DFT results

With rev-vdW-DF2, we obtain for alpha-SnO (P4/nmm) (started as P4/nmm) a relative total energy (Cmc21 phase taken as zero) of -118.7 meV atom⁻¹.